Computed values

Compound; Space group; System; Theory; Result
Ru2LiAs; Fm-3m; -; r2SCAN; "ρ_calc 9.42 g cm⁻³; decomposition energy (negative if stable) 243 meV atom⁻¹; cohesive energy per atom 4.46 eV/atom; DOS(E_F) 0.77 per eV per atom"
SrBaH2I2; P4mm; -; r2SCAN; "ρ_calc 4.79 g cm⁻³; cohesive energy per atom 3.23 eV/atom"
YNb3O6; P-62m; -; PBE; average volume per atom 13.0 Å^3/atom
Ta2SrS4; Imm2; -; PBEsol, Reuss's bound at 300 K; bulk modulus in the Reuss approximation at room temperature calculated with the PBEsol functional 84 GPa
thallium calcium chloride; Pnma; -; r2SCAN+rVV10; net magnetic moment μ 0.00 Bohr magnetons per atom
thallium lead triiodide; Cmcm; -; r2SCAN, of the electrons alone, at long wavelengths; "birefringence Δn 0.135; refractive index 2.481"
PdTaRbAs2; I-4m2; -; r2SCAN+rVV10; average volume per atom 24.3 Å^3/atom
Mo2TiNa2O9; P3c1; -; r2SCAN, of the electrons alone, at long wavelengths; "refractive index 2.313; birefringence Δn 0.167"
AuCs2OH; P2_1/m; -; r2SCAN+rVV10; average volume per atom 28.7 Å^3/atom
Au2CaSi2; I4/mmm; -; r2SCAN; minimum over directions of the r2SCAN phonon-limited resistivity ρ at room temperature 10.26 μΩ cm
VCu2LiS4; P-42m; temperature: 300; r2SCAN; "direction-averaged phonon thermal conductivity of the isotopically pure crystal at room temperature from the Boltzmann transport equation with r2SCAN 5.80 W/m·K; fractional four-phonon contribution to the inverse lifetime of heat-carrying phonons at room temperature from Boltzmann transport theory at the r2SCAN level 14 %; phonon mean free path at 50% cumulative lattice thermal conductivity at room temperature (BTE, r2SCAN) 39.7 nm"
antiperovskite PbLa3C; -; -; r2SCAN; average volume per atom 28.8 Å^3/atom
ordered Mg0.5Cd0.5Pd; Fm-3m; -; r2SCAN; average volume per atom 16.4 Å^3/atom
CaSr3Si2S8; P1; -; HSE06; calculated smallest direct band-gap energy E_g,dir 4.20 eV
Cu2PtPd; P-6m2; -; PBEsol; "ρ_calc 13.39 g cm⁻³; DOS(E_F) 0.43 per eV per atom"
TlNaS; P4/nmm; -; r2SCAN+rVV10; net magnetic moment μ 0.00 Bohr magnetons per atom